Calculated properties

Compound	Space group	Method	Modulus of rigidity (G) [GPa]	E-modulus [GPa]	observed
Al<sub>2</sub>ZnTi	P4/mmm, no. 123	r2SCAN meta-GGA	90	214	-
telluronevskite (Bi<sub>3</sub>TeSe<sub>2</sub>)	-	r2SCAN+D4	17	44	-
NbCuO<sub>3</sub>F	P-1, no. 2	r2SCAN+rVV10	46	120	-
Sr7Cu8ZnO16	Cm	r2SCAN+U	60	153	-
MoSc<sub>3</sub>Zn<sub>4</sub>Ag<sub>8</sub>F<sub>28</sub>	Pm, no. 6	r2SCAN meta-GGA	22	59	-
AuSiP	R3m	r2SCAN+rVV10	43	111	-
Co<sub>2</sub>LaGe<sub>2</sub>	I4/mmm, no. 139	r2SCAN meta-GGA	65	161	-
Ra4OF6	P42/nmc	r2SCAN meta-GGA	18	47	-
Gd2Sn	P63/mmc	r2SCAN meta-GGA	34	86	-
V<sub>2</sub>TiC<sub>3</sub>	Immm, no. 71	r2SCAN meta-GGA	218	527	-
PtSc<sub>2</sub>Ge	Amm2, no. 38	r2SCAN meta-GGA	54	141	-
Rh<sub>6</sub>Sc<sub>2</sub>B	Fm-3m, no. 225	r2SCAN meta-GGA	101	261	-
Ba5In2Bi6	Pbam	r2SCAN+rVV10	18	46	-
Ge<sub>5</sub>Se<sub>4</sub>S	C2/m, no. 12	r2SCAN meta-GGA	49	117	-
NiIn31Te16S32	Cm	r2SCAN+rVV10	13	33	-
Zr2TaC2	C2/c	r2SCAN meta-GGA	130	318	-
D8m pentavanadium trisilicide	-	DFT (PBEsol)	130	323	shear modulus = 101 GPa, Young's modulus = 257 GPa (D8m)
PtIr<sub>2</sub>La<sub>6</sub>	P-31m, no. 162	DFT (PBEsol)	17	47	-
ZrO<sub>2</sub> (zirconia)	Pbcn, no. 60	r2SCAN meta-GGA	63	164	ZrO2 (baddeleyite, P21/c): shear modulus = 97 GPa; ZrO2 (phase not stated): Young's modulus = 205 GPa (structural ceramic)
GaMnLa<sub>3</sub>S<sub>7</sub>	P6<sub>3</sub>, no. 173	r2SCAN meta-GGA	30	77	-
W<sub>3</sub>B<sub>2</sub>	P4/mbm, no. 127	r2SCAN meta-GGA	195	493	-
SrAs<sub>2</sub>O<sub>6</sub>	P-31m, no. 162	r2SCAN meta-GGA	66	168	-
AgTe<sub>3</sub>	Im-3m, no. 229	r2SCAN+rVV10	24	64	-
RuNb<sub>2</sub>Ta<sub>2</sub>	R-3m, no. 166	r2SCAN meta-GGA	87	232	-
MoCd<sub>31</sub>O<sub>16</sub>Te<sub>16</sub>	C2, no. 5	r2SCAN meta-GGA	15	40	-
Ru<sub>8</sub>RhAl<sub>7</sub>O<sub>32</sub>	P-1, no. 2	r2SCAN meta-GGA	113	292	-
Pd<sub>8</sub>Hf	I4/mmm, no. 139	r2SCAN meta-GGA	60	162	-
Ta<sub>2</sub>HfN	P4/nmm, no. 129	DFT-LDA	85	228	-
Al<sub>2</sub>MgLi<sub>3</sub>	P2<sub>1</sub>/m, no. 11	r2SCAN+rVV10	24	60	-
Mn<sub>2</sub>O<sub>5</sub>P	C2/c, no. 15	r2SCAN+U	64	166	-
NbP (niobium phosphide)	I4<sub>1</sub>md, no. 109	r2SCAN+rVV10	118	296	-
HfSc	P-6m2, no. 187	r2SCAN meta-GGA	51	127	-